Computed values

According to transition-state theory on ωB97M-V//r2SCAN+rVV10, triethylaluminium adsorbed on a full inhibitor layer of (dimethylamino)trimethylsilane (bound by SiMe3(NMe2) + H* → SiC3H9* + C2H7N; 0.7 per nm²) on methyl-terminated amorphous SiO2 with residual OH (2.8 Si-CH3 and 1.4 OH per nm²), a model of SiOCH (surface cell area 1.45 nm², p = 10 Pa) (remark: not checked against measurements; one patch of a glass that a learned potential made; the slab may have a lower form; with estimated vibrations) has a base-10 logarithm of the equilibrium fractional coverage of the intact adsorbate at 250 °C, without reactions of -6.9.